When Ge3Si2O(PO4)6 [P-31c] (at 300 K) is calculated with r2SCAN, the phonon frequency below which 50% of the heat is carried is 60 cm-1 and the phonon frequency below which 90% of the heat is carried is 226 cm-1.